DFT results

Crystal; Theory; TS C···H distance (bond cleavage) [Å]; TS H···O distance (bond formation) [Å]; Magnitude of the imaginary vibrational wavenumber at the saddle point, slab kept rigid [1/cm]; Transition-state net Bader charge of the adsorbate [e]; ZPE(TS) − ZPE(reactant state) [eV]
reaction CH₂CHCH₂O* + O* → CH₂CHCHO* + OH* on the Ru(0001) surface; rev-vdW-DF2; 1.58; 1.26; 1435; -1.29; -0.17